DFT results

* initially clean Mo(100) surface with F at a coverage of 2.5 × 10¹⁴ cm⁻², recoil ejection of F from the surface, kick along the outward normal to the F atom, which has 2 F-Mo bonds to the surface and is outermost, 0.79 nm² cell at 0 K: r²SCAN molecular dynamics (remark: not checked against measurements) estimated residual outward kinetic energy of F after escape, for a recoil energy of 8.13 eV 2.45 eV
* Si dangling bond (backed by three C) with added Br near the interface of nitrided SiO2 on the polar faces of 4H-SiC, 0.7 Å into the 4H-SiC from interface 1, the Si face, (0001), of 4H-SiC against nitrided SiO2: HSE06 (remark: one site in one model; the site was built around H, so may be tight; a lower structure may be missing; its depth differs with its charge; not checked against measurements) binding energy of Br relative to a free Br atom (positive if bound), charge state 0 before and after binding 3.21 eV, binding energy relative to an isolated Br atom (positive if bound) with the Fermi level at the 4H-SiC valence band maximum 1.67 eV, binding energy with respect to free atomic bromine for a mid-gap Fermi level in 4H-SiC (positive means favourable) 3.21 eV, Br removal energy referenced to the free atom at EF = Ev + Eg of 4H-SiC (positive if bound) 2.90 eV
* wurtzite ZnO in P6_3mc, no. 186, Cu_Zn-S_O associate, charge +1, spin 1, about Cs symmetry, nucleus: Cu with 3 O at 1.88 to 1.90 Å and 1 S at 2.24 Å, part of the defect and with the most spin: PBEsol on HSE06 geometries (remark: transition-metal guests' couplings missed their lab check; another electronic state than HSE06's; much of the isotropic part may be the PAW potential's error; the orbital term is left out, and may be large) A_iso(⁶³Cu) -103 MHz
* amorphous In-Ga-Zn-O (In:Ga:Zn = 2:3:1), O atom (neighbours Ga at 1.95 Å (which has 4 O), In at 2.09 Å (4 O), In at 2.26 Å (5 O), In at 2.43 Å (6 O); 2.96 Å from the defect) at an O vacancy holding one H (charge +1; as H on metal; the missing O was bonded to 2 In and 2 Ga; nearest metals Ga at 1.9 Å, In at 2.3 Å, Ga at 2.5 Å, In at 2.8 Å and Ga at 3.6 Å): r2SCAN (remark: not checked against measurements; a learned potential made the glass; without the cell's charged background, about 0.2 eV higher per unit of positive charge; with the core hole its sign may differ) initial-state O 1s core-level shift (CLS) from the mean O binding energy in the defect-free film 0.99 eV, initial-state contribution to the O 1s binding energy shift, referenced to the same atom with no defect present 0.52 eV
* isolated In adatom on a 1T-HfS2 monolayer: transition-state theory on r²SCAN+rVV10 (remark: this method missed its lab check on barriers; may depend on the cell and k-mesh) per-path rate constant for hopping in the lowest-barrier direction at 25 °C 1.8e+10 s⁻¹, per-path rate constant for hopping in the lowest-barrier direction at 100 °C 4.1e+10 s⁻¹
* Al2Cu in I4/mcm, no. 140, unsupported (100) film with a thickness of 1.1 nm, made, 11 atomic layers, both faces Al-terminated and cut 1.09 Å above the next Al layer, with 3.5 H atoms/nm² adsorbed in an ordered layer on the top face, 300 K, current along [010]: RPBE on rescaled r²SCAN geometries (remark: not checked against measurements; partly reconstructed from the ideal cut) Sharvin conductance per width GSh/W at a Fermi-level offset of -0.2 eV 10.1 G₀/nm, Sharvin conductance per width GSh/W at a Fermi-level offset of -0.1 eV 10.1 G₀/nm, Sharvin conductance per width GSh/W at a Fermi-level offset of +0.1 eV 9.30 G₀/nm, Sharvin conductance per width GSh/W at a Fermi-level offset of +0.2 eV 9.09 G₀/nm
* the reaction Ta(CH3)NCl2* + H* → TaNCl2* + CH4* on N-terminated ε-TaN(10-11): rev-vdW-DF2 (remark: this method puts whole depositions too far uphill) ΔrE for separately adsorbed species 0.29 eV
* atomic I adsorbed on Co/Si-terminated CoSi(100) precovered with 0.6 iPr-dad per nm², 1.56 nm² cell, iPr-dad: 1,4-diisopropyl-1,4-diazabutadiene: optB88-vdW//rev-vdW-DF2 (remark: the same calculation in rev-vdW-DF2 missed its lab check on clean surfaces) adsorbate binding energy (negative = attractive) -2.90 eV
* amorphous GaZnO_x (Ga/Zn = 2/1), O atom (neighbours Ga at 1.86 Å (which has 4 O), Zn at 2.01 Å (4 O), Zn at 2.06 Å (4 O), Zn at 2.15 Å (4 O); 2.42 Å from the defect) at an O vacancy (charge +2; the missing O was bonded to 2 Ga and 1 Zn; nearest metals Zn at 1.9 Å, Ga at 2.5 Å, Ga at 2.8 Å, Ga at 2.8 Å and Ga at 3.2 Å): HSE06 ΔSCF on r²SCAN geometries (remark: not checked against measurements; a learned potential made the glass; without the cell's charged background, about 0.2 eV higher per unit of positive charge) O 1s core-level shift (CLS) from the mean O binding energy in the pristine film 0.48 eV
* niobium impurity at the CSL Σ5 (210)[001] symmetric tilt boundary in fcc copper, one solute atom per 0.86 nm²: RPBE (remark: only its sign in r2SCAN was checked against measurements) Rice-Wang change in cleavage work per impurity atom (negative when embrittling), impurity at its minimum-energy site on either cleaved surface 0.05 eV
* reaction AlH2(iPr-amd)* → AlH(iPr-amd)* + H* on Al-terminated NiAl(100), iPr-amd: N,N'-diisopropylacetamidinate: optB88-vdW//rev-vdW-DF2 (remark: this method puts whole depositions too far uphill) ΔrE for separately adsorbed species -0.21 eV
* a single Al adatom on Al(111) under 3% of biaxial tension: r²SCAN+rVV10 (remark: this method missed its lab check on metal adatoms) E_ads (vs. isolated atom, negative = bound) -3.055 eV
* product complex of the gas-phase silylation TaH3Cp2 + SiH4 → TaH3(SiH3)Cp + CpH, singlet: ωB97X-D3(BJ) ΔS(298 K, 1 bar) relative to separated reactants -150.9 J/(mol K), length of the additional C-Si bond between the two reactants 2.78 Å, C-Si Mayer bond order (extra bond between the reactants) 0.15, length of the shorter additional bond between the reactants (H-Si) 1.69 Å, Mayer BO (H-Si, shorter additional reactant–reactant bond) 0.45, length of the longer additional bond between the reactants (H-Si) 1.73 Å
* Si0.5Ge0.5(100)-(2×1), with one Cl on each dimer atom, O atom (bonded to Ru; one of 2 alike) of intact adsorbed RuO4, coverage 0.82 per nm²: r²SCAN+rVV10 (remark: one random arrangement of the alloy; at best metastable, as a reacted form is lower; a bond of the surface opens) bonded O–Ru distance 1.67 Å, height relative to the topmost heavy atom of the surface before adsorption 2.3 Å
* Ga substituted at the Ru position in non-crystalline Ru80P20, mean over sites: r2SCAN (remark: this method missed its lab check; a learned potential made the glass; some hops end in hardly any well; sites were chosen for an easy hop of the host's atom) vacancy-assisted diffusion activation energy measured from the Ru self-diffusion value (difference of migration barriers, less the binding to the vacancy) -0.81 eV
* SiH3(NiPr2) adsorbed on bare In0.5Ga0.5As(110), coverage 0.69 per nm², intact: r²SCAN+rVV10 (remark: the alloy is an ordered stand-in) substrate deformation energy E_def,sub 0.04 eV, adsorbate strain energy (distortion/interaction analysis) 0.06 eV, adsorbate-slab interaction energy, excluding deformation energies -0.92 eV, change in nonlocal dispersion energy on adsorption -0.39 eV
* pre-reaction complex for the gas-phase abstraction reaction RhH(PF3)4 + NH2 → Rh(PF3)4 + NH3, doublet: PBE0-D3(BJ)//ωB97X-D3(BJ) (remark: not checked against measurements) relative enthalpy ΔH at 298 K (isolated reactants taken as zero) -5.2 kJ/mol
* α-cristobalite SiO2(101) with 4.9 single silanols per nm², band of the torsion of OH bonded to Si (one mode per cell) at the reacting site after the step O-H* + HfI4 → O-HfI3* + HI, 1.6 nm² cell: PBEsol (remark: not checked against measurements; the product may have lower forms) per-cell infrared absorption intensity for light polarized normal to the surface 0.2 km/mol
* wurtzite GaN in P6_3mc, no. 186, Cd_Ga-Fe_Ga associate, charge 0, spin 2, about C1 symmetry, nucleus: Ga with 4 N at 1.93 to 1.95 Å, 3.23 Å from the atom with the most spin: HSE06 (remark: the isotropic part lacks core polarization) ⁶⁹Ga A-tensor eigenvalue of least magnitude 20.0 MHz, intermediate-magnitude principal value of the ⁶⁹Ga hyperfine tensor 20.7 MHz, largest-magnitude principal value of the ⁶⁹Ga hyperfine tensor 25.9 MHz
* transition state of the gas-phase ligand exchange Rh(acac)(cod) + SiCl4 → Rh(cod)Cl + SiCl3OC(CH3)(CHC(CH3)(O)), singlet path, step 2 of 2; acac: acetylacetonate, cod: 1,5-cyclooctadiene: ωB97X-D3(BJ) r(Rh–O) of the scissile bond 2.14 Å, Mayer bond order of the reaction's scissile Rh–O bond 0.23, r(Si–Cl) of the scissile bond 2.76 Å, Mayer bond order of the reaction's scissile Si–Cl bond 0.33, Rh-Cl internuclear distance for the bond formed in going from reactants to products 2.37 Å, Mayer bond order of the Rh–Cl bond formed in the reaction 0.63
* interstitial H near the interface of Al2O3 on Si(001), 3.7 Å into the Si from interface 1, the upper (001) face of Si against Al2O3, bonded to 2 Si at charge +1, bonded to 1 Si at charge -1: r2SCAN (remark: one site in one model; shallow levels aren't counted; its depth differs with its charge) q(EF = E_VBM), Si 1 e, thermodynamically stable charge state for EF at the Si CBM -1 e
* P diffusion along the (11-21)[1-100] symmetric tilt grain boundary in hcp Ru: r2SCAN (remark: this method missed its lab check) Ea along [1-100], with any defect formation energy included 2.96 eV, Ea along [11-2-6], with any defect formation energy included 3.03 eV, change in diffusion activation energy from bulk to boundary (direction of lowest activation energy) -0.66 eV, minimum Qgb plus segregation energy, relative to lattice diffusion -1.83 eV
* bare (100) surface of TiC, ordered monolayer of the thiol C8H18S (R-SH → RS* + ½ H2, R = octyl): rev-vdW-DF2 (remark: this kind of calculation missed its lab check) optimal packing density among 3.57, 4.29 and 5.36 (lowest energy per molecule) 3.57 molecules/nm²
* Si(111) with a monolayer of H (one on each outermost Si atom), etch step (*Si)GeH2(OH) + HF(g) + H2O(g) → *SiH + GeH2F(OH)(g) + H2O(g) (HF breaking the last Ge-Si back bond, with H2O as the proton's relay), 1.15 nm² cell: r²SCAN+rVV10 (remark: the reference surface relaxed to a lower form; the saddle covers only part of the step) barrier ZPE correction (referenced to the adsorbed initial state) -0.03 eV, ZPE correction to ETS (referenced to the separated reactants) 0.16 eV